DFT results

TASK run on C_i near the SiO₂/4H-SiC(11̄00) interface, 1.1 Å past interface 1 into the amorphous SiO₂, for q = +2 bound to 1 C + 1 O, for q = -2 bound to 1 O (remark: one site in one model; shallow levels aren't counted; includes a wider rearrangement of the stack; its rebonding leaves an atom further out short of a bond) finished: stable charge with the Fermi level at the VBM of 4H-SiC = 1 e, stable charge with the Fermi level at the CBM of 4H-SiC = -1 e